tetragonal tantalum trialuminide (I4/mmm, tetragonal), D0₂₂ structure, equibiaxial tension in (001), normal direction relaxed; DFT-r2SCAN; bond distance r_Ta–Al (bond with the largest elongation, ε_biaxial = 10%) 2.981 angstrom; bond distance r_Ta–Al (bond with the largest elongation, ε_biaxial = 12%) 3.036 angstrom; bond distance r_Ta–Al (bond with the largest elongation, ε_biaxial = 14%) 3.090 angstrom; bond distance r_Ta–Al (bond with the largest elongation, ε_biaxial = 15%) 3.117 angstrom; bond distance r_Ta–Al (bond with the largest elongation, ε_biaxial = 16%) 3.144 angstrom